NbAg2 (space group P6/mmm, no. 191), (10-10)-oriented surface by r²SCAN => surface energy per unit area 1.80 J m⁻²